When H substituting for O in KBe2BO3F2 [R32] (1 in 12) is calculated with PBEsol, the net spin moment of the cell is 1 μB and the largest spin moment on one atom is 0.062 μB.
We ran PBE+D3(BJ) on a V(N) (q = 0) center (next to 4 Si) in GeSi5N8 [R-3m] (28-atom host supercell) (remark: doubtful: the moment doesn't fit the electron count, so bands are partly filled on this k-mesh) and found that its net spin moment of the cell is 0.619 μB and its largest spin moment on one atom is 0.213 μB.
We ran PBEsol+D3(BJ) on N substituting for O in SrCu2O2 [I41/amd] (25% N) (remark: doubtful: the moment doesn't fit the electron count, so bands are partly filled on this k-mesh) and found that its net spin moment of the cell is 0.781 μB and its largest spin moment on one atom is 0.138 μB.
We ran PBEsol on N substituting for O (site 3 of 4) in LaTaO4 [Cmc21] (1 in 16) and found that its net spin moment of the cell is 0.999 μB and its largest spin moment on one atom is 0.476 μB.
We ran r²SCAN on a Se(Cl) center in SiS2-type beryllium chloride (doped with 25% selenium) and found that its net spin moment of the cell is 1 μB and its largest spin moment on one atom is 0.382 μB.
When N substituting for O (site 3 of 5) in In2PO5 [P-1] (1 in 20) is calculated with r²SCAN, the net spin moment of the cell is 1 μB and the largest spin moment on one atom is 0.068 μB.
When a B(Ge) center (6-fold site) in Ge3Si3N8 [R-3m] (sublattice concentration 1/6) is calculated with PBEsol, the net spin moment of the cell is 1 μB and the largest spin moment on one atom is 0.221 μB.
When a N(O) center (next to 4 Y) in yttrium scandium oxide Y3ScO6 [P3m1] (sublattice concentration 1/18) is calculated with PBEsol, the net spin moment of the cell is 1 μB.
We ran RPBE on an Al(Sn) center (site 1 of 4) in GeSn2N4 [Pm] (doped with 25% aluminum) (remark: doubtful: the moment doesn't fit the electron count, so bands are partly filled on this k-mesh) and found that its net spin moment of the cell is 0.747 μB and its largest spin moment on one atom is 0.303 μB.
We ran PBE on a V(N) (q = 0) center in NiN2O6 [Pa-3] (36-atom host supercell) and found that its net spin moment of the cell is 9 μB and its largest spin moment on one atom is 1.585 μB.
When a Se(I) center in ScBaO2I [C2/c] (sublattice concentration 1/6) is calculated with PBEsol, the net spin moment of the cell is 1 μB.
We ran PBE on a neutral Li interstitial in TiAsCl [P3m1] (under +1% of biaxial strain in the (0001) plane, 27-atom cell) (remark: doubtful) and found that its net spin moment of the cell is 0.285 μB and its largest spin moment on one atom is 0.032 μB.
When a N(O) center (site 1 of 3) in Pb2ZrTiO6 (PZT 50/50) [I4mm] (doped with 16.7% nitrogen) is calculated with PBEsol, the net spin moment of the cell is 0.981 μB.
We ran PBEsol on a neutral Al vacancy in ScInAlN3 [P3m1] (24-atom cell) (remark: doubtful: the moment doesn't fit the electron count, so bands are partly filled on this k-mesh) and found that its net spin moment of the cell is 1.433 μB and its largest spin moment on one atom is 0.349 μB.
When a Fe(In) center (next to 1 As and 3 P) in CuPt-ordered In2PAs (sublattice concentration 1/14) is calculated with PBEsol (remark: doubtful: the moment doesn't fit the electron count, so bands are partly filled on this k-mesh), the net spin moment of the cell is 4.25 μB and the largest spin moment on one atom is 3.062 μB.
We ran PBE+D3 on a Cd(Al) center (site 2 of 2) in aluminum gallium nitride Al5GaN6 [P31m] (doped with 6.67% cadmium) (remark: doubtful) and found that its net spin moment of the cell is 0.997 μB.